Simulation summary

r²SCAN with HSE06 band edges predicts that Si on As's site in FeAs2 [Pnnm] (in the growth that favours it most) (remark: further charges may be stable) has a formation energy (charge +2, Fermi level at VBM) of 0.34 eV, a formation energy (charge +1, Fermi level at VBM) of 0.78 eV and a formation energy (charge -1, Fermi level at VBM) of 1.56 eV.